Calculated properties

Calculations on MnCoGe (space group P3m1, trigonal) with DFT-r2SCAN yield a states at the Fermi level per eV per atom of its element (Mn 3d) of 0.27, a states at the Fermi level per eV per atom of its element (Co 3d) of 0.51, a states at the Fermi level per eV per atom of its element (Ge 4s) of 0.021 and a states at the Fermi level per eV per atom of its element (Ge 4p) of 0.17.
With DFT-r2SCAN, we obtain for Sr2MgZn3Ge4 (space group P-4m2, tetragonal) a mean interband ε2 from 800 to 2500 nm of 11.
With r2SCAN+rVV10, we obtain for the 155Gd Mössbauer spectrum of GdOAt (space group P4/nmm) an isomer shift against a source in SmPd3 (Gd) of 0.53 mm/s, a quadrupole coupling (Gd) of 7.19 mm/s, a field gradient Vzz (Gd) of 16.3 ×10²¹ V/m² and a field gradient's asymmetry (Gd) of 0.00.
With r2SCAN+U, we obtain for BaPu(BO3)2 (space group R-3, rhombohedral) a nearest neighbours (B–O) of 1.38 Å, a nearest neighbours (Pu–O) of 2.24 Å and a nearest neighbours (Ba–O) of 2.76 Å.
Calculations on NiIrIn2 (space group P4/mmm) with DFT-r2SCAN yield a volume of 16.0 Å³ per atom.
With DFT-r2SCAN, we obtain for MnPd9Al2 (space group P4/mmm, tetragonal) a plasma frequency of 4.23 eV, a rms Fermi velocity of 3.61 ×10⁵ m/s, a resistivity times mean free path of 11.6 ×10⁻¹⁶ Ω m², a lowest plasma frequency of 3.77 eV, a highest plasma frequency of 4.44 eV and a resistivity times mean free path along best axis of 11.0 ×10⁻¹⁶ Ω m².
Calculations on Y3Mg3PdGa2 (space group P-62m, hexagonal) with DFT-r2SCAN yield a nearest neighbours (Mg–Pd) of 2.78 Å, a nearest neighbours (Mg–Ga) of 2.85 Å and a nearest neighbours (Y–Pd) of 3.04 Å.
With DFT-r2SCAN, we obtain for Cd2ZnPuO6 (space group R3, rhombohedral) a magnetic moment of 0.00 μB per atom.
Calculations on Ni2TeSe (space group Amm2, orthorhombic) with DFT-r2SCAN yield an electrons per atom (filled shells, Se 4p) of 4.5 and a band centre from the Fermi level (filled shells, Se 4p) of -4.25 eV.
Calculations on CaMgPtSn (space group Amm2, orthorhombic) with DFT-r2SCAN yield a mean Bader charge (Ca) of 1.38 e, a mean Bader charge (Mg) of 1.46 e, a mean Bader charge (Pt) of -2.37 e and a mean Bader charge (Sn) of -0.46 e.
With r2SCAN shifted to the HSE06 gap, we obtain for SrCuSbS3 (space group Pbam, orthorhombic) a refractive index at long wavelengths of 2.57, an electronic permittivity of 6.59, a refractive index at 589 nm of 2.85, a birefringence at long wavelengths of 0.017, a birefringence at 589 nm of 0.028 and an onset of direct absorption at 1 per μm of 2.30 eV.
With DFT-r2SCAN, we obtain for Mn4ZnInC2 (space group P-6m2, hexagonal) a volume of 12.2 Å³ per atom.
Calculations on Cs3NdNb2O8 (space group P-3m1, trigonal) with r2SCAN shifted to the HSE06 gap yield a refractive index at long wavelengths of 1.80, an electronic permittivity of 3.24, a refractive index at 589 nm of 1.83, a birefringence at long wavelengths of 0.034, a birefringence at 589 nm of 0.036 and a Abbe number of 40.
With DFT-r2SCAN, we obtain for Na4Ag (space group I4_1/a, tetragonal) an interband ε2 (3 eV) of 1.2 and an interband ε2 (5 eV) of 0.69.
Calculations on HoCuSb2 (space group P4/nmm) with DFT-r2SCAN yield a plasma frequency of 5.07 eV, a rms Fermi velocity of 8.72 ×10⁵ m/s, a resistivity times mean free path of 19.3 ×10⁻¹⁶ Ω m², a lowest plasma frequency of 2.33 eV, a highest plasma frequency of 5.99 eV and a resistivity times mean free path along best axis of 14.5 ×10⁻¹⁶ Ω m².
With r2SCAN+rVV10, we obtain for La6PtSe5 (space group C2/m, monoclinic) an electrons per atom (filled shells, Se 4p) of 4.5 and a band centre from the Fermi level (filled shells, Se 4p) of -4.21 eV.